Calculated properties

Compound, System, Functional, Remark, Result
rutile phase of TiO2, "(111) film at -1% biaxial strain, space group C2/m, the ideal rutile cell's axes a ≤ b, single domain at 0 K and fixed strain", r2SCAN+rVV10 with PBEsol's Born charges and ε∞, this method missed its lab check; functionals disagree over twofold along one direction; undoped rutile TiO2 comes out much too soft, mean static dielectric constant ε_0 251; out-of-plane static dielectric constant 382; static relative permittivity along the a axis 218; zero-frequency dielectric constant for E ∥ b 218; ε_c(0) 315
Mg-doped monoclinic Hf0.5Zr0.5O2 (P21/c) with Mg on 6.25% of cation sites and charge-compensating vacancies on 3.12% of O sites, "clamped to the polar phase's (111) plane at 0% biaxial strain, in its own lowest orientation, one quasi-random Hf15Zr15Mg2O62 cell", DFT-PBEsol, not checked against measurements; the monoclinic phase is strongly distorted, "direction-averaged clamped-strain static permittivity 26.0; clamped static ε_⊥, with the long axis at approx. 55° and the twofold axis at approx. 55° to the film normal and the normal within its acute angle 23.7; average high-frequency dielectric constant ε_∞ 4.99; ε_min^S (static, smallest principal value) 17.9; intermediate principal clamped static permittivity ε^S 24.4; maximum principal static dielectric constant, strain-clamped 35.6"
Ba-doped SrTiO3 perovskite (1 Ba replacing Sr per 4 f.u.), "(001) film at 0% biaxial strain, space group Pm, pseudocubic axes a ≤ b, single domain at 0 K and fixed strain", DFT (LDA), "the same calculation in r2SCAN+rVV10 missed its lab check; a very soft mode makes the permittivity uncertain normal to the film; functionals disagree over twofold along one direction; for one orientation of the dopants; the cell is polar, so this may be a frozen ferroelectric's response; its symmetry isn't settled; omits the quantum motion that keeps real SrTiO3 non-polar", mean static dielectric constant ε_0 452; out-of-plane static dielectric constant 560; static relative permittivity along the a axis 397; zero-frequency dielectric constant for E ∥ b 397; ε_c(0) 560
Cd-doped monoclinic Hf0.5Zr0.5O2 (P21/c) with Cd on 6.25% of cation sites and charge-compensating vacancies on 3.12% of O sites, "stress-free, one quasi-random Hf15Zr15Cd2O62 cell", DFT (r2SCAN), -, "direction-averaged clamped-strain static permittivity 18.5; ε_min^S (static, smallest principal value) 15.6; intermediate principal clamped static permittivity ε^S 19.5; maximum principal static dielectric constant, strain-clamped 20.4"
HfO2 in the monoclinic P21/c phase with cation-site fractions of 3.12% Y and 3.12% Sc and a compensating O-site vacancy fraction of 1.56%, "stress-free, one quasi-random Hf30YScO63 cell", DFT (r2SCAN), -, "direction-averaged clamped-strain static permittivity 17.4; ε_min^S (static, smallest principal value) 14.7; intermediate principal clamped static permittivity ε^S 18.1; maximum principal static dielectric constant, strain-clamped 19.5"
"magnesium-doped anatase TiO2 (16 f.u. cell, 1 Ti → Mg, 1 additional Mg inserted interstitially)", "lowest arrangement found, stress-free, space group Pmm2, the ideal anatase cell's axes a ≤ b, single domain at 0 K and fixed strain", DFT (LDA), "the same calculation in r2SCAN+rVV10 missed its lab check; the cell is polar, so this may be a frozen ferroelectric's response", mean static dielectric constant ε_0 52.7; static relative permittivity along the a axis 71.4; zero-frequency dielectric constant for E ∥ b 62.3; ε_c(0) 24.2
"TiO2:Al (rutile, 2 Al_Ti + 1 V_O in 8 f.u.)", "lowest arrangement found, (101) film at -1% biaxial strain, space group P1, the ideal rutile cell's axes, single domain at 0 K and fixed strain", DFT-PBEsol, the same calculation in r2SCAN+rVV10 missed its lab check; undoped rutile TiO2 comes out much too soft, mean static dielectric constant ε_0 44.3; out-of-plane static dielectric constant 65.3; static relative permittivity along the a axis 30.5; zero-frequency dielectric constant for E ∥ b 29.9; ε_c(0) 72.4
Al-doped monoclinic HfO2 (P21/c) with Al on 12.5% of cation sites and charge-compensating vacancies on 3.12% of O sites, "clamped to the polar phase's (111) plane at 0% biaxial strain, in its own lowest orientation, one quasi-random Hf28Al4O62 cell", DFT-PBEsol, not checked against measurements, "direction-averaged clamped-strain static permittivity 21.9; clamped static ε_⊥, with the long axis at approx. 55° and the twofold axis at approx. 55° to the film normal and the normal within its acute angle 18.7; average high-frequency dielectric constant ε_∞ 4.71; ε_min^S (static, smallest principal value) 15.6; intermediate principal clamped static permittivity ε^S 20.3; maximum principal static dielectric constant, strain-clamped 29.9"